DFT results

1. K2TlCl3 [Immm, #71], ε_biax = +1.5% in the (100) plane: SevenNet-0 (machine-learned potential) E_strain 1.133 meV atom⁻¹, half-trace of the in-plane stress tensor (compression negative) 0.370 GPa